Computed values

When the P-doped Σ3 (110) twist grain boundary of bcc Mo (substituting for Mo, 2.37 solute atoms per nm²) is calculated with r²SCAN + Landauer transport (remark: this method missed its lab check on pure metals' clean boundaries; the solute changed the boundary's structure; may not be converged), the increase in resistance-area product over the clean boundary is 0.179 fΩ m², the resistance–area product (RA) is 0.939 fΩ m², the R̄ is 52.0 % and the Landauer–Büttiker conductance per unit area is 0.5545 ×10¹⁵ S/m².